r2SCAN run on In substituting for Cu at the (211) twin boundary in θ-CuAl2, substituting on the most open Cu site, one solute atom per 0.74 nm² (remark: not checked against measurements; the solute has traded sites with a host atom; the solute relaxes over 1 Å off that site) finished: energy change on moving the solute from a substitutional site in bulk CuAl2 to the segregation site = -0.57 eV
r²SCAN+rVV10 run on Mg substituting for Cu at the coincidence interface of Al-terminated θ-CuAl2(001) with two sheets of graphene, solute coverage of one atom per 1.08 nm², surface unit cells matched 3:20, relative rotation 15°, 3.5% and -0.4% strain on graphene (remark: not checked against measurements; an idealized interface, with no sites tried inside the graphene; the solute relaxes over 1 Å off that site) finished: energy change on moving the solute from a substitutional site in bulk CuAl2 to the most stable segregation site = -0.34 eV